Q: What does r2SCAN on HSE06 geometries give for substitutional Ag in diamond (C) (charge +2, spin 1/2, about C3v symmetry, nucleus: C with 4 C at 1.52 to 1.54 Å, 3.64 Å from the atom with the most spin, mean of 3 alike) (remark: in a test radical the isotropic part was over 25% off the all-electron value)?
A: The A<sub>iso</sub>(¹³C) is 10.0 MHz and the axial component b of the carbon-13 hyperfine tensor (A∥ = a + 2b) is 1.83 MHz.

Task: estimate the r2SCAN on HSE06 geometries result for P on C's site next to P on Si's site in 4H-SiC (space group P63mc) (4H polytype, charge +1, spin 1/2, on the hexagonal site of C and the quasi-cubic site of Si, about Cs symmetry, nucleus: C with 1 P at 1.79 Å and 3 Si at 1.90 to 1.93 Å, 1.79 Å from the atom with the most spin, mean of 2 alike) (remark: this charge is never the stable one; in a test radical the isotropic part was over 25% off the all-electron value).
Answer: A<sub>iso</sub>(¹³C) 30.8 MHz and axial component b of the carbon-13 hyperfine tensor (A∥ = a + 2b) 2.14 MHz